{"formula": "gas-phase reaction HfCl3(NEtMe) → HfCl3(NHMe) + C2H4", "xc": "ωB97M-V//PBE0-D3(BJ)", "remark": "not checked against measurements", "enthalpy of reaction at 298 K [kJ mol⁻¹]": 85.4, "Δ_rG (298 K, 1 bar) [kJ mol⁻¹]": 36, "Δ_rG (500 K, 1 bar) [kJ mol⁻¹]": 1, "Δ_rG (700 K, 1 bar) [kJ mol⁻¹]": -33}
{"formula": "α-cristobalite SiO₂(101) surface with a coverage of 4.9 F/nm²", "case": "etch step (*O)2SiF2 + CF2(g) → (*O)SiF2-CF2-*O (CF2 inserting into the Si-O back bond; once the site has reacted with 1 HF), A_cell = 1.63 nm²", "xc": "transition-state theory on HSE06-D3(BJ)//r2SCAN+rVV10", "remark": "r2SCAN+rVV10 missed its lab check on barriers", "log₁₀ of the barrier-crossing rate (s⁻¹ per free site) from the gas phase at 25 °C and 1 Torr": -6.6, "log₁₀ of the barrier-crossing rate (s⁻¹ per free site) from the gas phase at 250 °C and 1 Torr": -3.5, "log₁₀ of the barrier-crossing rate (s⁻¹ per free site) from the gas phase at 600 °C and 1 Torr": -1.7, "base-10 logarithm of the first-order rate constant in s⁻¹ for reaction of the adsorbed reactant at 25 °C": 1.2, "base-10 logarithm of the first-order rate constant in s⁻¹ for reaction of the adsorbed reactant at 250 °C": 5.1}
{"formula": "reaction Mo(N(CH3)2)2* + O* → Mo(CH3NCH2)(N(CH3)2)* + OH* on Mo(111)", "xc": "rev-vdW-DF2", "TS C···H distance (bond cleavage) [Å]": 1.48, "length of the forming H-O bond in the transition state [Å]": 1.28, "magnitude of the imaginary frequency at the transition state in the rigid-slab approximation [cm-1]": 1454, "net atomic Bader charges summed over the adsorbate in the transition state [e]": -1.39, "ΔE_ZPE‡ for the forward reaction [eV]": -0.17}
{"formula": "low-density amorphous InGaZnO₄ (5.24 g/cm³)", "case": "In atom (bonded to 5 O at 2.05 to 2.30 Å), non-defective cell, melt-quench realization 8", "xc": "r2SCAN with semicore states", "remark": "such values missed their lab check, which had only other elements; a learned potential made the glass", "¹¹⁵In C_Q [MHz]": -72}
{"formula": "single O₂ molecule in an interstitial position in amorphous 1:3 In-Zn oxide", "case": "at a site beside a void where it rests at charge -1 as a superoxide ion, with O bonded to Zn at 2.15 Å, Zn at 2.31 Å, and O bonded to Zn at 2.06 Å, Zn at 2.21 Å", "xc": "HISS", "remark": "a learned potential made the glass; not checked against measurements, and a related check on crystals missed; one site in one model", "(-/2-) CTL below the CBM [eV]": 0.66}
{"formula": "Al atom dissolved interstitially in amorphous HfSiO₄", "case": "charge: +1, configurational average over supercells", "xc": "r2SCAN meta-GGA", "remark": "a learned potential made the glass", "Q_Bader(Al) at the initial minimum of the migration path [e]": 2.58, "total magnetic moment in the initial state of migration [μ_B]": 0, "shortest interatomic distance to Al in the initial state of migration [Å]": 1.76, "elastic strain energy of the glass network at the start of migration [eV]": 9.90}
{"formula": "wurtzite Al0.67Sc0.33N with Ga on 16.7% of the cation sites", "case": "(0001) film at +3% biaxial strain, one quasi-random Al24Sc16Ga8N48 cell, lowest unconstrained path found for polarization reversal in 48 formula units", "xc": "HSE06 on r2SCAN+rVV10 geometries", "theoretical VBM–CBM gap (at the transition state) [eV]": 3.41}
{"formula": "H-terminated 4H-SiC(0001) (one H per surface Si atom)", "case": "reaction Si-H* + MoOCl4 → Si-(MoOCl4·H)*, surface cell area 0.98 nm², p = 10 Pa", "xc": "transition-state theory on r2SCAN+rVV10", "remark": "this method missed its lab check on sticking probabilities; an electron probably moves on adsorption; on the hexagonally stacked one of this polytype's two terraces; the product can fall back, so it assumes a further step that takes 1 s", "log10 of the site-normalised net rate (s⁻¹) at 150 °C, parallel reactions not considered": -15.9, "log10 of the site-normalised net rate (s⁻¹) at 250 °C, parallel reactions not considered": -13.1, "log10 of the site-normalised net rate (s⁻¹) at 350 °C, parallel reactions not considered": -11.3, "log10 of the site-normalised net rate (s⁻¹) at 450 °C, parallel reactions not considered": -11.2}
{"formula": "bare noncrystalline HfO₂", "case": "MoCl5 adsorbed on a full inhibitor layer of butanethiol (bound by BuSH → C4H9S* + H*; 0.8 per nm²), in-plane cell area 1.19 nm²", "xc": "transition-state theory on HSE06-D3(BJ)//r2SCAN+rVV10", "remark": "not checked against measurements; one patch of a glass that a learned potential made; with estimated vibrations", "Arrhenius activation energy of molecular desorption at 400 °C [eV]": 2.79, "log10 of the rate coefficient for molecular desorption in s⁻¹ at 250 °C": -10.1, "log10 of the rate coefficient for molecular desorption in s⁻¹ at 400 °C": -4.1, "log10 of the rate coefficient for molecular desorption in s⁻¹ at 550 °C": -0.3}
{"formula": "otherwise uncovered silicon (001) surface with 2×1 periodicity", "case": "reaction OH* → O* + H* (decomposition of an adsorbed fragment; the group's H moves to a surface Si atom that is two bonds from its site, and its O atom bonds to a surface Si atom that is bonded to its site) at the two atoms of one dimer (Si-OH and Si-H), in-plane supercell area 2.36 nm²", "xc": "transition-state theory on r2SCAN+rVV10", "remark": "this method missed its lab check on barriers; a spin crossing wasn't calculated; its electronic state is in doubt", "base-10 logarithm of the rate constant (s⁻¹) at 400 °C, with the start of the path as the reference state": 1.0, "base-10 logarithm of the rate constant (s⁻¹) at 600 °C, with the start of the path as the reference state": 3.6, "base-10 logarithm of the rate constant (s⁻¹) at 800 °C, with the start of the path as the reference state": 5.3, "base-10 logarithm of the rate constant (s⁻¹) at 1000 °C, with the start of the path as the reference state": 6.4}
{"formula": "bare α-Al2O3(0001)", "case": "ordered monolayer of the thiol C12H26S (R-SH → RS* + H*, R = dodecyl, H* on a surface anion), 5.11 molecules per nm², 1 per cell", "xc": "rev-vdW-DF2", "remark": "not checked against measurements", "energy change per molecule on reaction of the gas with the uncoated surface (negative if energy is released) [eV]": -2.32, "energy change per unit area on reaction of the gas with the uncoated surface (negative if energy is released) [eV/nm²]": -11.8}
{"formula": "pristine tungsten (110) substrate", "case": "O atom (bonded to C, and to 2 W of the surface) of intact adsorbed acetic acid, coverage = 0.88/nm2", "xc": "r2SCAN ΔSCF on r2SCAN+rVV10 geometries", "remark": "not checked against measurements; at best metastable, as a reacted form is lower", "chemical shift of the oxygen 1s binding energy relative to oxygen bonded to carbon in AcOH vapour, corrected by adding the work function of the adsorbate-free surface [eV]": -1.71, "O 1s initial-state shift vs. C-bound O in AcOH(g), adsorbate-free surface work function added [eV]": 2.45, "final-state effect on the O 1s core-electron binding energy shift from O bonded to C in gaseous AcOH, with energy scales aligned by adding the adsorbate-free surface's work function [eV]": -4.16}